[r²SCAN+rVV10] SiO₂(101) (α-cristobalite, 4.9 single silanols/nm²), band of the antisymmetric Si-C stretch of CH3 bonded to Si (mixed with the motion of the slab's own bonds; rock of CH3 bonded to Si; 2 modes per cell) at the reacting site before the step O-SiMe3* + AlMe3 → O-AlMe2* + SiMe4 (earlier: SiMe3(NMe2) binds at O-H and loses NMe2 as HNMe2), lateral cell size 1.6 nm²: average length of the bonds undergoing the stretching vibration = 1.859 Å, longitudinal Cartesian force constant between the bonded atoms = 15.3 eV/Å²